1. a-InGaZnO4 (cooling rate 3 K/ps), H atom (of a hydroxyl; nearest O at 0.976 and 2.15 Å; its O has Ga at 1.94 Å (which has 4 O), In at 2.29 Å (5 O), In at 2.59 Å (6 O)) at an O vacancy holding two H (charge +2; as one H on metal and a hydroxyl; the missing O was bonded to 2 In, 1 Ga and 1 Zn; nearest metals Ga at 1.9 Å, Zn at 2.1 Å, In at 2.3 Å, In at 2.5 Å and Zn at 3.3 Å): HSE06 on r2SCAN geometries (remark: such values missed their lab check, which had only other elements; a learned potential made the glass) electric quadrupole coupling constant C_Q of the ²H nucleus 0.266 MHz, asymmetry ηQ of the quadrupole coupling tensor 0.06